Computed values

Formula & Symmetry & System & Method & Remark & Static dielectric constant κ \\
\hline
CdMg$_3$S$_2$Te$_2$ & Pm & (001) plane strained biaxially by -1.5% & PBEsol & doubtful & 8 \\
BCl$_2$CsO$_3$Zn$_2$ & R32 & - & r2SCAN & - & 5 \\
RbCl2F & P4/mmm & - & PBEsol & - & 47 \\
GeS$_2$ & P4$_1$2$_1$2 & - & PBEsol & - & 11 \\
Cs$_5$K$_3$S$_2$Se$_2$ & Cm & +1.2% strain applied along the [100] axis & PBEsol & - & 7 \\
MgSSe$_2$TeZn$_3$ & Pmm2 & - & PBEsol & doubtful & 10 \\
SrAl4O7 & C2/c & -1% uniaxial strain along [010] & r2SCAN & - & 7 \\
BaO$_8$Si$_2$Sr$_2$Zn & P$\bar{3}$m1 & (11$\bar{2}$0) plane strained biaxially by -2.25% & PBEsol & - & 23 \\